First-principles data

When BeHgSn$_{2}$As$_{4}$ (beryllium mercury tin arsenide) (space group #121) is calculated with DFT-PBEsol, the isotropic shear modulus μ (Hill approximation) is 31.91 GPa, the Young's modulus (Voigt–Reuss–Hill average) is 81.62 GPa, the c$_{11}$ is 92.21 GPa, the c$_{12}$ is 46.91 GPa, the c$_{13}$ is 47.18 GPa and the c$_{33}$ is 86.90 GPa.

We ran DFT-r2SCAN on LaRhSi$_{2}$ (lanthanum rhodium silicide) (space group #166) and found that its cell volume per atom is 19 Å³/atom.

When ScZrRhCu (space group F-43m) (at 12 GPa) is calculated with DFT-HSE06 (remark: without LO-TO splitting), the top zone-centre optical mode is 260 cm^-1.

When In$_{3}$GaSeS$_{3}$ (space group #6) is calculated with DFT-HSE06, the calculated band gap E$_{g}$ is 2.5 eV.

We ran DFT-HSE06 on Sr2Ca2Mg2AsP3 (space group Cm) and found that its length of lattice vector a is 16.77 Å, its unit-cell edge length b is 4.300 Å, its c is 7.008 Å, its crystallographic density D$_{x}$ is 3.102 g cm⁻³, its average distance from each atom to its closest neighbor is 2.763 Å and its β (conventional cell) is 90.13 °.

We ran HISS on Pd4InGaAl4 (space group C2/m) (at 3 GPa) and found that its cell volume per atom is 16 Å³/atom.

We ran DFT-PBEsol on intermetallic RuCu$_{2}$ (space group #164) and found that its electrical resistivity at 300 K is 12 μΩ·cm.

We ran DFT-HSE06 on Sn$_{3}$SiGe (space group #160) and found that its calculated band gap E$_{g}$ is 0.0 eV.

We ran r²SCAN+rVV10 on MoPd3 (space group R-3m) (+2.25% shear strain between [1-100] and [11-20]) and found that its calculated band gap E$_{g}$ is 0.0 eV.

When intermetallic La$_{2}$Cu$_{2}$Sn (space group #71) is calculated with r²SCAN+rVV10+SOC, the cell volume per atom is 23 Å³/atom.

When Ba2HgGe (space group Fm-3m) is calculated with PET-OMAD-S (machine-learned potential), the K$_{0}$ is 31 GPa.

We ran PET-OMAD-S (machine-learned potential) on intermetallic Li$_{3}$Tl (space group #225) (pressurized to 3 GPa) and found that its lowest optical phonon frequency at Γ (imaginary shown as negative) is 215.4 cm^-1.

When SrMg$_{2}$P$_{2}$O$_{8}$ (space group #148) is calculated with DFT-PBEsol, the calculated E$_{g}$ (direct) is 5.409 eV.

When fluorite-type NiSi$_{2}$ ((001) in-plane biaxial strain of -1%) is calculated with DFT-r2SCAN (remark: without LO-TO splitting), the top zone-centre optical mode is 347 cm^-1.

When LaAu2ZnCd (space group F222) is calculated with r²SCAN+D3(BJ)-ATM, the DOS within ~0.4 eV of E$_{F}$ is 0.490 states/eV per atom and the ΔH$_{mix}$ relative to LaAu$_{2}$Zn$_{2}$ (I4/mmm) and LaAu$_{2}$Cd$_{2}$ (I4/mmm) is 21.75 meV/atom.

When CsTlZrBr$_{6}$ (cesium thallium zirconium bromide) (space group #146) is calculated with mTASK (remark: doubtful), the harmonic average of the effective mass of holes over crystal directions is 2.900 m_0.

We ran DFT-HSE06 on intermetallic WMo$_{2}$Pt (space group #40) and found that its DOS within ~0.2 eV of E$_{F}$ is 0.696 states/eV per atom.

We ran r²SCAN+rVV10 on BaZrAsPO$_{8}$ (space group #8) and found that its calculated band gap E$_{g}$ is 4.8 eV.

We ran DFT-PBEsol on tetragonal TlInTe$_{2}$ (space group #140) (pressurized to 3 GPa) (remark: without LO-TO splitting) and found that its top zone-centre optical mode is 191 cm^-1.

When double perovskite Cs$_{2}$NaInCl$_{6}$ is calculated with PET-MAD-S 1.6 (machine-learned potential), the cell volume per atom is 29 Å³/atom.

When intermetallic Mn$_{4}$GaAl (space group #65) ((001) in-plane biaxial strain of -3.6%) is calculated with DFT (LDA), the DOS within ~0.2 eV of E$_{F}$ is 0.966 states/eV per atom.

When intermetallic Nb$_{2}$RuNi (space group #123) (same cell size and shape as W$_{2}$RuNi) is calculated with DFT-r2SCAN, the DOS within ~0.2 eV of E$_{F}$ is 0.770 states/eV per atom, the mean magnitude of the group velocity on the Fermi surface is 5.733 10⁵ m/s and the largest local magnetic moment (spin contribution) is 0.000 μB.

When intermetallic Nb$_{2}$VMo (space group #225) is calculated with RPA@r²SCAN, the formation energy is 0.0 eV/atom.

When Heusler TiPd2Sn (space group Fm-3m) is calculated with DFT (LDA), the DOS within ~0.2 eV of E$_{F}$ is 0.627 states/eV per atom and the mean magnitude of the group velocity on the Fermi surface is 3.372 10⁵ m/s.